crystal, symmetry, theory, modulus of rigidity [GPa], Young's modulus of elasticity [GPa], negative ratio of transverse to axial strain, volumetric mass density [g/cc], B [GPa], universal anisotropy
PbFe2(P2O7)2, P-1, r²SCAN+U, 44.8, 113, 0.26, 4.26, 72.2, 1.3